| compound | space group | functional | effective mass of electrons [m₀] |
|---|---|---|---|
| cubic Cs₂RbAsBr₆ | Fm-3m | DFT (r2SCAN) | 0.52 |